Calculated properties

formula	symmetry	system	method	remark	result	experiment
fluorite-type magnesium difluoride	-	-	r²SCAN	-	bulk modulus B0 120 GPa	MgF2 (rutile, P42/mnm): bulk modulus = 97.1 GPa (single crystal, 298 K, isothermal, K' fixed at 5.1, X-ray diffraction compression)
monoclinic TaHfPd2Se6	C2/m, No. 12	-	r²SCAN+rVV10	-	mass density 7.62 g cm⁻³; formation energy with respect to competing phases 77 meV per atom; cohesive energy Ec 4.86 eV/atom; N(EF) 0.39 per eV per atom	-
monoclinic GaCu5O3S	P21/c, No. 14	-	r²SCAN+rVV10	-	formation energy per atom -0.8 eV/atom	-
monoclinic Al3GaCu2P2Se4(041) surface	C2, No. 5	-	r²SCAN+rVV10	may be polar	surface energy σ 0.8 J/m²	-
tetragonal thallium(I) orthosilicate	I-4, No. 82	-	HSE06	-	calculated direct band gap 3.04 eV; calculated band gap including spin-orbit coupling 2.88 eV	-
Ho3Mn3Fe8B4	P6/mmm	-	r²SCAN	4f moments left out	largest local moment 2.84 μB; volume magnetization μ0M 1.24 T; magnitude of the spin polarisation P at the Fermi energy 35 %; lowest energy among non-FM spin configurations, referenced to FM 50 meV per magnetic atom	-
Mn3Ru	Immm	-	r²SCAN	-	mean atomic volume 14 Å³/atom	-
tetragonal Ga16Co7Cr	P4/mmm, No. 123	-	r²SCAN	-	bulk modulus B0 117 GPa	-
rhombohedral Pb4Sr12Po3Te13	R3m, No. 160	NSP calculation	r²SCAN+rVV10	-	calculated VBM–CBM gap 1.7 eV	-
Cu2NiO4	C2/c	-	G₀W₀@HSE06	-	spin-conserving Eg^dir (G0W0/HSE06) 1.77 eV; spin splitting of the conduction band edge (HSE06+G0W0) 0.00 eV; HSE06+G0W0 band gap 1.77 eV; valence band edge spin splitting (HSE06+G0W0) 0.00 eV	-
Co3NiAlSi3	P21	(10-1) surface, no spin	r²SCAN	-	surface energy σ 2.2 J/m²	-
triclinic B3NO6	P1, No. 1	-	G₀W₀@HSE06	-	smallest direct quasiparticle gap from G0W0 on top of HSE06 6.16 eV; difference between the lowest direct and fundamental band gaps (E_dir − Eg) from G₀W₀ on top of HSE06 0.00 eV	-
millerite (nickel monosulfide)	R3m, No. 160	-	r²SCAN+rVV10	the magnetic order is undecided	net spin moment 0.0 μB/atom	-
MgMoCo	F-43m	-	r²SCAN	-	mean atomic volume 16 Å³/atom	-
tetragonal InCr2Ti	P42/mmc, No. 131	NSP calculation	r²SCAN	-	mean atomic volume 15 Å³/atom	-
BiMn2O6	P-31m	-	r²SCAN+U	-	mass density 6.87 g cm⁻³; formation energy with respect to competing phases -12 meV per atom	-
tetragonal NaSrGeRuO6	P4/nmm, No. 129	-	r²SCAN	-	mean atomic volume 11 Å³/atom	-
rhombohedral Ir2Ag2O5	R-3m, No. 166	-	r²SCAN	-	net spin moment 0.2 μB/atom	-
tetragonal Cu2SrO3	I41/amd, No. 141	-	r²SCAN+U	-	mass density 5.42 g cm⁻³	-
CoPd8Se8	P-4	-	r²SCAN	the magnetic order is undecided	net spin moment 0.0 μB/atom	-
tetragonal Bi2Cr2Ca	I4/mmm, No. 139	-	r²SCAN	-	largest local moment 3.74 μB; volume magnetization μ0M 0.00 T; magnitude of the spin polarisation P at the Fermi energy 0.00 %; lowest energy among non-FM spin configurations, referenced to FM -97 meV per magnetic atom	-
monoclinic IrGa2O5	C2/m, No. 12	-	r²SCAN	-	net spin moment 0.0 μB/atom	-
CsMnIrH6	P4/nmm	-	r²SCAN	-	net spin moment 0.0 μB/atom	-
orthorhombic MgBaS2	Pnma, No. 62	-	diffusion Monte Carlo on cohesion (with LDA's fixed nodes)	-	cohesive energy E_coh from diffusion quantum Monte Carlo 4.37 eV/atom	-
MnMoN	P4/nmm	double counting: following, bands: pbesol, kelvin: 600	PBEsol+DMFT at 600 K	-	magnetic-ion contribution to the states at the poorer edge of the DMFT gap (0 if there is no gap or a wide band sets it) 0.00 %	-
monoclinic Sn4Al2Ru	C2, No. 5	-	r²SCAN	-	mass density 5.77 g cm⁻³; formation energy with respect to competing phases 80 meV per atom; cohesive energy Ec 4.04 eV/atom; N(EF) 0.16 per eV per atom	-
orthorhombic Ti3B2	Pnnm, No. 58	-	r²SCAN	-	formation energy per atom -0.7 eV/atom	-
InSnBSe5	P3	-	r²SCAN+rVV10	-	net spin moment 0.0 μB/atom	-
Mn2FeCo	F-43m	-	r²SCAN	-	mean atomic volume 13 Å³/atom	-
CaSeO4	Ima2	-	DD-r²SCANH with spin-orbit coupling	-	calculated VBM–CBM gap 6.2 eV	-
orthorhombic Sn2RhRu3Fe2	Amm2, No. 38	-	r²SCAN	-	largest local moment 3.09 μB; volume magnetization μ0M 0.98 T; magnitude of the spin polarisation P at the Fermi energy 40 %; lowest energy among non-FM spin configurations, referenced to FM 20 meV per magnetic atom	-
monoclinic Ru3Ta2	P2/m, No. 10	-	the RPA on formation and cohesion (on r²SCAN's orbitals)	-	RPA atomization energy per atom 7.55 eV/atom; energy of formation from the elements within the RPA -0.37 eV/atom	-